Simulation summary

r²SCAN gives AgAuPt in C2/m, No. 12 (remark: metallic, and in good metals electrons carry most of the heat) a bulk-to-shear modulus ratio of 4.18, a speed of sound (longitudinal) of 3.62 km/s, a shear-wave speed c_s of 1.54 km/s, an average speed of sound of 1.74 km/s, a Debye temperature of 203 K and a glass limit of κ_lat of 0.57 W/(m K).
r²SCAN+rVV10 predicts that In2S4Zn in P63mc, No. 186 has a bulk-to-shear modulus ratio of 2.50, a speed of sound (longitudinal) of 4.25 km/s, a shear-wave speed c_s of 2.17 km/s, an average speed of sound of 2.43 km/s, a Debye temperature of 256 K and a glass limit of κ_lat of 0.60 W/(m K).